First-principles data

compound	space group	theory	E_f [eV per atom]
ordered Cd0.25Zn0.75Te0.75Se0.25	Pmm2, orthorhombic	MACE-MPA-0 (machine-learned potential)	-0.52
CdGa4Sb4Se	R3m, rhombohedral	r²SCAN	-0.33
In2ZnSiTe4	I-42m, tetragonal	GGA-PBEsol	-0.18
Pt8PdAu3	C2/m, monoclinic	r²SCAN	0.03
YNi2In	P63/mmc, hexagonal	GGA-PBEsol	-0.41
CuInSO	C2/m, monoclinic	r²SCAN	-0.89
Y3Ir2Cu	P4/mmm, tetragonal	DFT-LDA	-0.63
HfZrCdAg	P4mm	GAM	-0.04